Computed values

A15 IrMo₃, point defect La_Mo, 1 in every 24 substituted by MACE-MPA-0 (machine-learned potential) => ΔE_sub 2.31 eV
F₆InLiRb₂ (Fm3̄m), point defect Ba_Rb, 1 in every 8 substituted by r2SCAN+rVV10 => ΔE_sub -0.40 eV
zinc-blende InSb (F4̄3m), point defect Zr_In, 1 in every 16 substituted by DFT-r2SCAN (remark: doubtful) => ΔE_sub 0.77 eV
In₂N₃Ti₅ (R3̄m), point defect Ge_In, 1 in every 8 substituted by PET-OMat-S (machine-learned potential) => ΔE_sub -0.30 eV
GeSi5 (Pm), Al substituting for Ge, 1 in 8 by DFT-PBEsol (remark: doubtful) => ΔE_sub 0.57 eV
BaP₂Rh₂ (I4/mmm), point defect Fe_Rh, 1 in every 10 substituted by DFT-HSE06 => ΔE_sub 1.63 eV
LaSbSn₂ (P4/mmm), point defect As_Sb, 1 in every 8 substituted by r2SCAN+D3(BJ) => ΔE_sub -0.07 eV
BaCaGe₂Rh₂ (P4mm), point defect Sb_Ge (site 2 of 2), 1 in every 8 substituted by MACE-MPA-0 (machine-learned potential) => ΔE_sub 0.09 eV
pyrite IrO₂, point defect F_O, 1 in every 16 substituted by SevenNet-0 (machine-learned potential) => ΔE_sub -0.25 eV
L12 Fe₃Ga, point defect Ir_Ga, 1 in every 8 substituted by PET-OMat-S (machine-learned potential) => ΔE_sub 0.76 eV
Cu₂O₃Sr (Cmmm), point defect Se_O (6-fold site), 1 in every 18 substituted by MACE-MPA-0 (machine-learned potential) => ΔE_sub 3.33 eV
HfSbTi (P4/nmm), point defect Bi_Sb, 1 in every 8 substituted by TM (remark: doubtful: it includes the strain energy of another functional's geometry) => ΔE_sub 1.23 eV
Mg₂Pt₉Zr (P4/mmm), point defect Ni_Pt (site 1 of 4), 1 in every 18 substituted by optB88-vdW (remark: doubtful: it includes the strain energy of another functional's geometry) => ΔE_sub 0.56 eV
N₆Nb₃TaZr₂ (Pm), point defect P_N (next to 3 Nb and 3 Zr), 1 in every 12 substituted by MACE-MPA-0 (machine-learned potential) => ΔE_sub 2.52 eV
Al₅Pd₆ (C2/m), point defect Cu_Pd (13-fold site), 1 in every 18 substituted by DFT-PBEsol => ΔE_sub 1.19 eV
AgO₃Te (P2₁/m), point defect Hg_Ag (6-fold site), 1 in every 8 substituted by DFT-HSE06 => ΔE_sub 1.21 eV
Ba₈PPd₃ (R3̄m), point defect As_P, 1 in every 4 substituted by PET-OMAD-S (machine-learned potential) => ΔE_sub -0.08 eV
AuMgPdPt (Pmmm), point defect Cd_Mg, 1 in every 8 substituted by SOGGA11 (remark: doubtful: it includes the strain energy of another functional's geometry) => ΔE_sub 1.43 eV
CrIr3 (Pm-3m), Nb substituting for Cr, 1 in 8 by DFT-PBEsol => ΔE_sub -1.16 eV
ClSbSe, point defect S_Cl in a sheet, 1 in every 12 substituted by DFT-r2SCAN => ΔE_sub 1.55 eV
CuHf₄Ir₃ (I4/mmm), point defect Mn_Ir (8-fold site), 1 in every 12 substituted by SOGGA (remark: doubtful: it includes the strain energy of another functional's geometry) => ΔE_sub 1.12 eV
Pd₅Sn₇ (I4mm), point defect As_Sn (site 2 of 3), 1 in every 21 substituted by DFT-PBEsol => ΔE_sub 0.50 eV
BKO₂ (R3̄c), point defect Sn_B, 1 in every 12 substituted by DFT-r2SCAN => ΔE_sub 5.46 eV
Sn₅Te₇ (P3̄m1), point defect In_Sn (site 2 of 3), 1 in every 15 substituted by SCAN+rVV10 (remark: doubtful: it includes the strain energy of another functional's geometry) => ΔE_sub -0.34 eV
Mg₃O₄Zn (P4̄3m), point defect Cl_O, 1 in every 16 substituted by DFT-HSE06 (remark: doubtful: it includes the strain energy of another functional's geometry) => ΔE_sub 4.17 eV
beta-AgAlO₂, point defect H_O (2-fold site), 1 in every 16 substituted by r2SCAN+rVV10 => ΔE_sub 5.15 eV
CuIr₄P₃Y₂ (P4̄m2), point defect Te_P (4-fold site), 1 in every 12 substituted by r2SCAN-L (remark: doubtful: it includes the strain energy of another functional's geometry) => ΔE_sub 1.47 eV
MoTi₂ (I4/mmm), point defect Hf_Ti, 1 in every 18 substituted by MACE-MPA-0 (machine-learned potential) => ΔE_sub 0.11 eV
L12 Fe₃Ge, point defect Si_Fe, 1 in every 24 substituted by MACE-MPA-0 (machine-learned potential) => ΔE_sub 0.17 eV
In₄N₅Sc (Cm), point defect Al_In (site 4 of 4), 1 in every 12 substituted by SCAN+rVV10 (remark: doubtful: it includes the strain energy of another functional's geometry) => ΔE_sub -2.87 eV
Nb₃S (C2), point defect Ta_Nb (4-fold site), 1 in every 24 substituted by DFT-HSE06 => ΔE_sub 0.35 eV
Cd₆S₄SeTe (P1), point defect Mn_Cd (next to 2 S, 1 Se and 1 Te), 1 in every 12 substituted by PET-OMat-S (machine-learned potential) => ΔE_sub 0.32 eV